Calculated properties

When orthorhombic NdGaO3 is calculated with r²SCAN, the formation energy is -2.93 eV/atom.
We ran B3LYP on ordered Ge0.0625Si0.9375S2 (space group I-4, No. 82) and found that its volume is 24.1 Å³/atom.
We ran r2SCAN+rVV10 on BaPr2CuO5 (barium praseodymium copper oxide) (space group P4/mbm, No. 127) and found that its density is 7.04 g/cm³ and its energy above competing phases is -34 meV/atom.
We ran r²SCAN on Ba4SrAu2O8 (space group I4/mmm) and found that its volume is 17.1 Å³/atom.
We ran r2SCAN+U+rVV10 on Cu3SiO4 (space group Cccm, No. 66) and found that its bulk modulus is 107 GPa.
When Ag2TiTeO6 (space group R3, No. 146) is calculated with HSE06, the formation energy is -1.37 eV/atom.
When SrSiTeO6 (space group P312, No. 149) is calculated with r2SCAN+rVV10, the shear modulus is 65 GPa and the Young's modulus is 166 GPa.
When a (010) slab of Cu2CdGeTe3S (space group Cm, No. 8) is calculated with r²SCAN, the adsorption energy of whole CH4 in r2SCAN is -0.13 eV.
We ran r²SCAN on a (100) slab of CaCoC2 (calcium cobalt carbide) (space group Amm2, No. 38) and found that its surface energy is 1.37 J/m2.
We ran a fit to the RPA's screening (on r2SCAN's bands) on willemite (Zn2SiO4) and found that its inverse range of the screening is 1.36 Å⁻¹.
When a dilute B solute in Nb2C (space group P-3m1) is calculated with r²SCAN, the heat of solution of B on C's site is -1.12 eV, the heat of solution of B on C's site at saturation is 0.66 eV and the change of volume by one atom of B on C's site is 2.0 Å³.
When Pb2Bi2Se5 (lead bismuth selenide) (space group P-3m1, No. 164) is calculated with evGW0 from r2SCAN, the least direct gap by evGW0 is 0.81 eV.
We ran r²SCAN on a (101) slab of La-Cu-Ga compound La2Cu5Ga3 (space group Ibam, No. 72) and found that its work function is 3.66 eV.
When the Mg-Pd-Al compound MgPd6Al8 (space group R-3, No. 148) is calculated with r²SCAN, the net magnetic moment is 0.00 μB/atom.
When La6WO12 (lanthanum tungsten oxide) (space group R-3, No. 148) is calculated with HSE06, the complexity factor of the electrons in HSE06 is 0.9, the electron mass in HSE06, in the lightest direction is 15.65 mₑ, the electron mass in HSE06, in the heaviest direction is 19.28 mₑ, the least vertical distance from the electrons' band to the next, near its edge, in HSE06 is 0.07 eV, the assured complexity factor of the electrons in HSE06 is 0.9 and the assured density-of-states mass of the electrons in HSE06 is 11.94 mₑ.
We ran r2SCAN+U on MgMo2O2(PO4)2 (space group P1, No. 1) and found that its bulk modulus is 90 GPa.